Calculated properties

ordered NbSeI0.5Cl0.5 [Imm2, orthorhombic] | r²SCAN+rVV10 | per-atom electron population of the occupied Nb(4d) states: 4.1 | centre of gravity of the occupied Nb 4d states with respect to the top of the valence band: -2.67 eV | per-atom electron population of the occupied Se(4p) states: 4.3 | centre of gravity of the occupied Se 4p states with respect to the top of the valence band: -3.44 eV | per-atom electron population of the occupied I(5p) states: 5.2 | centre of gravity of the occupied I 5p states with respect to the top of the valence band: -3.23 eV
Mn5Co6Ge [Immm, orthorhombic] | r2SCAN | per-atom electron population of the occupied Mn(3d) states: 5.8 | Mn 3d-band center vs. EF (occupied states): -2.18 eV | per-atom electron population of the occupied Co(3d) states: 7.9 | Co 3d-band center vs. EF (occupied states): -1.86 eV | per-atom electron population of the occupied Ge(4s) states: 1.4 | Ge 4s-band center vs. EF (occupied states): -9.77 eV
La2CrO5 [Pnma] | r²SCAN+U | per-atom electron population of the occupied O(2p) states: 4.8 | centre of gravity of the occupied O 2p states with respect to the top of the valence band: -2.92 eV
Mn2Ga4O9 [C2/c, monoclinic] | r²SCAN+U | per-atom electron population of the occupied Mn(3d) states: 4.9 | centre of gravity of the occupied Mn 3d states with respect to the top of the valence band: -3.81 eV | per-atom electron population of the occupied Ga(4s) states: 0.5 | centre of gravity of the occupied Ga 4s states with respect to the top of the valence band: -6.81 eV | per-atom electron population of the occupied Ga(4p) states: 0.7 | centre of gravity of the occupied Ga 4p states with respect to the top of the valence band: -4.82 eV